Computed values

r2SCAN on r2SCAN+rVV10 geometries run on bare (001) surface of monoclinic HfO2, surface O atom (bonded to 2 Hf, and to In of the adsorbate; level with the adsorbate-free surface's top heavy atom) beside intact adsorbed InMe3, surface concentration Γ = 0.95 nm⁻² (remark: the surface is metastable, as it has a lower form) finished: Bader atomic charge q(O) in the electronic ground state = -1.32 e, Bader charge of O with the core hole (hole charge included) = -0.80 e